Computed values

As measured, I1 K1 (Fm-3m) has a zone-centre LO phonon of 139 cm⁻¹ (rock-salt, single crystal, from assignment of second-order Raman spectra). r2SCANh gives I1 K1 (space group No. 225) a highest Γ phonon frequency (with NAC) of 137 cm-1 and a zone-center LO phonon frequency of 137 cm-1.

B3LYP predicts that Eu1 Pd2 Si2 (space group No. 139) (remark: the same as without the splitting, since it is a metal in B3LYP) has a highest Γ phonon frequency (with NAC) of 323 cm-1.

In experiments on TlBr (Pm-3m), the zone-centre LO phonon is 101 cm⁻¹ (infrared reflectivity oscillator fit). revPBE gives CsCl-type TlBr (space group No. 221) a highest Γ phonon frequency (with NAC) of 92.3 cm-1 and a zone-center LO phonon frequency of 92.3 cm-1.

optB88-vdW gives AlB2-type MgB2 (remark: the same as without the splitting, since it is a metal in optB88-vdW) a highest Γ phonon frequency (with NAC) of 684 cm-1.

LDA predicts that chalcopyrite CuGaS2 (space group No. 122) has a highest Γ phonon frequency (with NAC) of 390 cm-1.

PBEsol+U, on the crystal relaxed again in that gives α-Cr2O3 a highest Γ phonon frequency (with NAC) of 713 cm-1.

B3LYP predicts that Cl4 O1 W1 (space group No. 79) (remark: it relaxed far from the starting structure) has a highest Γ phonon frequency (with NAC) of 934 cm-1.

RPBE gives t-Na3PS4 a highest Γ phonon frequency (with NAC) of 535 cm-1.

RPBE gives Te2 W1 (space group No. 31) (remark: it relaxed far from the starting structure; the same as without the splitting, since it is a metal in RPBE) a highest Γ phonon frequency (with NAC) of 231 cm-1.

AM05 gives Al1 C3 Ta4 (space group No. 194) (remark: the same as without the splitting, since it is a metal in AM05) a highest Γ phonon frequency (with NAC) of 696 cm-1.

revPBE predicts that S3 Ti1 (space group No. 11) has a highest Γ phonon frequency (with NAC) of 551 cm-1.

In experiments on BaO (Fm-3m), the zone-centre LO phonon is 434.3 cm⁻¹ (rock salt, 300 K, inelastic neutron scattering). B3LYP gives rock-salt BaO (space group No. 225) a highest Γ phonon frequency (with NAC) of 401 cm-1 and a zone-center LO phonon frequency of 401 cm-1.

r2SCAN+D4 gives Ag2 O4 W1 (space group No. 34) a highest Γ phonon frequency (with NAC) of 897 cm-1.

When Ge (Fd-3m) is measured, the zone-centre LO phonon is 303 cm⁻¹ (298 K). revTPSS predicts that diamond-cubic Ge (space group Fd-3m) (remark: the same as without the splitting, since it has no polar mode) has a highest Γ phonon frequency (with NAC) of 292 cm-1.

r2SCAN+rVV10 gives wulfenite (PbMoO4) (space group I41/a) a highest Γ phonon frequency (with NAC) of 896 cm-1.

Experimentally, CeO2 (Fm-3m) has a zone-centre LO phonon of 585 cm⁻¹ (fluorite). r2SCAN, harmonic predicts that ceria (CeO2) (space group No. 225) has a highest Γ phonon frequency (with NAC) of 542 cm-1.

In experiments on YbTe (Fm-3m), the zone-centre LO phonon is 145 cm⁻¹ (IR). r2SCAN0 gives rock-salt YbTe a highest Γ phonon frequency (with NAC) of 144 cm-1 and a zone-center LO phonon frequency of 144 cm-1.

PBE+D3 gives O4 P1 Tm1 (space group No. 141) a highest Γ phonon frequency (with NAC) of 1160 cm-1.

PBEsol predicts that hexagonal CuS (remark: the same as without the splitting, since it is a metal in PBEsol) has a highest Γ phonon frequency (with NAC) of 447 cm-1.

Experiment gives F1 K1 (Fm-3m) a zone-centre LO phonon of 326 cm⁻¹ (cubic). r2SCAN0 gives F1 K1 (space group No. 225) a highest Γ phonon frequency (with NAC) of 331 cm-1 and a zone-center LO phonon frequency of 331 cm-1.

r2SCAN+rVV10 gives anatase TiO2 (space group I41/amd) a highest Γ phonon frequency (with NAC) of 870 cm-1.

r2SCAN, harmonic predicts that nine-layer rhombohedral BaRuO3 (remark: the same as without the splitting, since it is a metal in r²SCAN) has a highest Γ phonon frequency (with NAC) of 640 cm-1.

As measured, LiF (Fm-3m) has a zone-centre LO phonon of 659 cm⁻¹ (NaCl type). HSEsol predicts that LiF (space group Fm-3m) has a highest Γ phonon frequency (with NAC) of 666 cm-1 and a zone-center LO phonon frequency of 666 cm-1.

In the lab, CsBr (Pm-3m) shows a zone-centre LO phonon of 112 cm⁻¹ (infrared reflectivity oscillator fit). r2SCAN0 gives CsCl-type CsBr (space group No. 221) a highest Γ phonon frequency (with NAC) of 111 cm-1 and a zone-center LO phonon frequency of 111 cm-1.

PBEsol gives spinel ZnMn2O4 a highest Γ phonon frequency (with NAC) of 672 cm-1.

r2SCAN+rVV10 gives K1 Nb3 O8 (space group No. 63) a highest Γ phonon frequency (with NAC) of 1006 cm-1.

PBEsol, harmonic, on the crystal relaxed again in that gives monoclinic K3YF6 a highest Γ phonon frequency (with NAC) of 463 cm-1.

When ZnS (F-43m) is measured, the zone-centre LO phonon is 352 cm⁻¹ (zincblende, 298 K). r2SCAN+D4 predicts that cubic ZnS has a highest Γ phonon frequency (with NAC) of 346 cm-1 and a zone-center LO phonon frequency of 346 cm-1.

r2SCAN+rVV10 predicts that spinel CdCr2O4 (space group Fd-3m) (remark: with HSE06's ε∞) has a highest Γ phonon frequency (with NAC) of 696 cm-1.

When AlAs (F-43m) is measured, the zone-centre LO phonon is 404 cm⁻¹ (298 K, approximate value, Raman scattering). r2SCAN+D3 gives zinc-blende AlAs (space group No. 216) a highest Γ phonon frequency (with NAC) of 404 cm-1 and a zone-center LO phonon frequency of 404 cm-1.

PBE gives layered LiCoO2 (space group No. 166) a highest Γ phonon frequency (with NAC) of 608 cm-1.

PBEsol, harmonic, on the crystal relaxed again in that gives ilmenite-type NiTiO3 a highest Γ phonon frequency (with NAC) of 674 cm-1.